Simulation summary

Formula & Symmetry & Case & Functional & Remark & Result \\
\hline
niobium disilicide & P6$_2$22 & C40 structure, in tension along [10-10], other stresses relaxed & RPBE & the same calculation in r2SCAN missed its lab check & ideal tensile strength (first peak of the true stress) 23.5 GPa \\
ruthenium & P6$_3$/mmc & ordered substitutional alloy with Be occupying 1/16 of the Ru sites, neutral Ru15Be cell of symmetry P-6m2, in tension along [0001], other stresses relaxed & DFT-r2SCAN & not checked against measurements; run without spin, though a magnetic state lies lower at the highest stress; earlier instabilities weren't tested; the pure host has one before its peak & ideal tensile strength (first peak of the true stress) 33.5 GPa; engineering tensile strain at the peak stress 12.5 %; change in the ideal tensile strength from the pure host's -26.2 % \\
copper & Fm$\bar{3}$m & ordered substitutional alloy with Ta occupying 1/16 of the Cu sites, neutral Cu15Ta cell of symmetry Im-3m, in tension along [110], other stresses relaxed & DFT-r2SCAN & not checked against measurements; earlier instabilities weren't tested & ideal tensile strength (first peak of the true stress) 4.11 GPa; engineering tensile strain at the peak stress 6.2 %; change in the ideal tensile strength from the pure host's -24.4 % \\
aluminum antimonide & F$\bar{4}$3m & in tension along [100], other stresses relaxed & DFT-PBEsol & the same calculation in r2SCAN missed its lab check & ideal tensile strength (first peak of the true stress) 14.3 GPa \\
perfect crystal of C11b WSi2 & - & pulled normal to (112) at 0 K with the lateral lattice held and no shear, in its smallest cell, which allows no slip & RPBE & not checked against measurements & ideal tensile strength (the highest normal stress) 32.5 GPa \\
Th segregated to a substitutional site at the Σ5 (310)[001] STGB in fcc Ir & - & one Th atom per 0.23 nm² of boundary, pulled along its normal at 0 K with the lateral lattice held, 44-site bicrystal 3.9 Å across at its narrowest with boundaries 14 Å apart & DFT-r2SCAN & not checked against measurements; a rearranged structure's, as its atoms slid first; usually a few % past an instability & ideal tensile strength (the highest normal stress) 24.1 GPa \\
niobium nitride & Fm$\bar{3}$m & under a constant hydrostatic tension of 2 GPa, in tension along [111], other stresses relaxed, stress and strain counted from the hydrostatic state & RPBE & not checked against measurements; in r2SCAN the structure is unstable, or nearly so, even before it's strained; another distortion may set in much earlier; earlier instabilities weren't tested & ideal tensile strength (first peak of the true stress) 86.9 GPa; engineering tensile strain at the peak stress 50 % \\
ruthenium monosilicide & Pm$\bar{3}$m & in tension along [211], other stresses relaxed & DFT-r2SCAN & this method missed its lab check; in r2SCAN an instability sets in before the peak & ideal tensile strength (first peak of the true stress) 23.2 GPa; ratio of the ideal strength to the Young's modulus 0.096 \\